Computed values

Pd8B2As (space group #12) was studied in DFT (r2SCAN), where its ε″ (interband, 0.5 eV) equals 80, its ε″ (interband, 0.75 eV) equals 46, its ε″ (interband, 1 eV) equals 28, its ε″ (interband, 1.25 eV) equals 20, its ε″ (interband, 1.5 eV) equals 18 and its ε″ (interband, 2 eV) equals 15.
Zr2Be2Al (space group #127) was studied in DFT (r2SCAN), where its ε″ (interband, 3 eV) equals 12 and its ε″ (interband, 5 eV) equals 7.8.
Within DFT (r2SCAN), NdIrGe (space group #62) is found to have an ε″ (interband, 0.5 eV) of 69, an ε″ (interband, 0.75 eV) of 55, an ε″ (interband, 1 eV) of 41, an ε″ (interband, 1.25 eV) of 29, an ε″ (interband, 1.5 eV) of 14 and an ε″ (interband, 2 eV) of 14.
Within DFT (r2SCAN), La5Rh2Au5 (space group #12) is found to have an ε″ (interband, 3 eV) of 10 and an ε″ (interband, 5 eV) of 7.1.
Within DFT (r2SCAN), Zr2VAlN (space group #123) is found to have an ε″ (interband, 3 eV) of 18 and an ε″ (interband, 5 eV) of 9.0.
Hf2PdCu3 (space group #99) was studied in DFT (r2SCAN), where its ε″ (interband, 0.5 eV) equals 37, its ε″ (interband, 0.75 eV) equals 23, its ε″ (interband, 1 eV) equals 22, its ε″ (interband, 1.25 eV) equals 15, its ε″ (interband, 1.5 eV) equals 17 and its ε″ (interband, 2 eV) equals 18.
Within r2SCAN+rVV10, Y6AsTe3Se2 (space group #12) is found to have an ε″ (interband, 3 eV) of 3.5 and an ε″ (interband, 5 eV) of 8.5.
La2Pt6P (space group C2/m) was studied in DFT (r2SCAN), where its ε″ (interband, 0.5 eV) equals 57, its ε″ (interband, 0.75 eV) equals 45, its ε″ (interband, 1 eV) equals 40, its ε″ (interband, 1.25 eV) equals 33, its ε″ (interband, 1.5 eV) equals 27 and its ε″ (interband, 2 eV) equals 20.
Within DFT (r2SCAN), Pd2SnSe3 (space group #164) is found to have an ε″ (interband, 0.5 eV) of 65, an ε″ (interband, 0.75 eV) of 38, an ε″ (interband, 1 eV) of 21, an ε″ (interband, 1.25 eV) of 18, an ε″ (interband, 1.5 eV) of 20 and an ε″ (interband, 2 eV) of 26.
ScRu (space group #74) was studied in DFT (r2SCAN), where its ε″ (interband, 0.5 eV) equals 44, its ε″ (interband, 0.75 eV) equals 34, its ε″ (interband, 1 eV) equals 36, its ε″ (interband, 1.25 eV) equals 37, its ε″ (interband, 1.5 eV) equals 34 and its ε″ (interband, 2 eV) equals 23.
Sc6O5 (space group C2/m) was studied in DFT (r2SCAN), where its ε″ (interband, 3 eV) equals 3.5 and its ε″ (interband, 5 eV) equals 2.6.
TaVRuAl (space group #216) was studied in DFT (r2SCAN), where its ε″ (interband, 0.5 eV) equals 0.00, its ε″ (interband, 0.75 eV) equals 0.00, its ε″ (interband, 1 eV) equals 0.11, its ε″ (interband, 1.25 eV) equals 0.96, its ε″ (interband, 1.5 eV) equals 11 and its ε″ (interband, 2 eV) equals 26.
Ti2S (space group #62) was studied in DFT (r2SCAN), where its ε″ (interband, 0.5 eV) equals 65, its ε″ (interband, 0.75 eV) equals 58, its ε″ (interband, 1 eV) equals 42, its ε″ (interband, 1.25 eV) equals 37, its ε″ (interband, 1.5 eV) equals 32 and its ε″ (interband, 2 eV) equals 23.
Pt7AlSn2 (space group #139) was studied in DFT (r2SCAN), where its ε″ (interband, 3 eV) equals 14 and its ε″ (interband, 5 eV) equals 6.9.
Within DFT (r2SCAN), Y3HfGa12 (space group #123) is found to have an ε″ (interband, 0.5 eV) of 137, an ε″ (interband, 0.75 eV) of 48, an ε″ (interband, 1 eV) of 28, an ε″ (interband, 1.25 eV) of 25, an ε″ (interband, 1.5 eV) of 34 and an ε″ (interband, 2 eV) of 29.
Within DFT (r2SCAN), MgPt3Zn2 (space group #65) is found to have an ε″ (interband, 3 eV) of 10 and an ε″ (interband, 5 eV) of 6.5.
NbPd9Sn2 (space group #123) was studied in DFT (r2SCAN), where its ε″ (interband, 0.5 eV) equals 43, its ε″ (interband, 0.75 eV) equals 50, its ε″ (interband, 1 eV) equals 42, its ε″ (interband, 1.25 eV) equals 49, its ε″ (interband, 1.5 eV) equals 51 and its ε″ (interband, 2 eV) equals 35.
ScHfPdAu (space group F-43m) was studied in DFT (r2SCAN), where its ε″ (interband, 3 eV) equals 4.5 and its ε″ (interband, 5 eV) equals 11.
Within DFT (r2SCAN), MgZn7 (space group Fm-3m) is found to have an ε″ (interband, 3 eV) of 6.8 and an ε″ (interband, 5 eV) of 1.6.
Ti2PdC (space group R-3m) was studied in DFT (r2SCAN), where its ε″ (interband, 0.5 eV) equals 52, its ε″ (interband, 0.75 eV) equals 48, its ε″ (interband, 1 eV) equals 37, its ε″ (interband, 1.25 eV) equals 31, its ε″ (interband, 1.5 eV) equals 23 and its ε″ (interband, 2 eV) equals 14.
Fe5Al2 (space group R-3m) was studied in DFT (r2SCAN), where its ε″ (interband, 3 eV) equals 13 and its ε″ (interband, 5 eV) equals 5.9.
Within DFT (r2SCAN), SmNiZn (space group #189) is found to have an ε″ (interband, 0.5 eV) of 99, an ε″ (interband, 0.75 eV) of 59, an ε″ (interband, 1 eV) of 40, an ε″ (interband, 1.25 eV) of 30, an ε″ (interband, 1.5 eV) of 21 and an ε″ (interband, 2 eV) of 18.
Sc3Ni2Cu (space group #123) was studied in DFT (r2SCAN), where its ε″ (interband, 3 eV) equals 9.1 and its ε″ (interband, 5 eV) equals 9.2.
Ca2Zn3Ga (space group Fmmm) was studied in DFT (r2SCAN), where its ε″ (interband, 3 eV) equals 4.6 and its ε″ (interband, 5 eV) equals 5.1.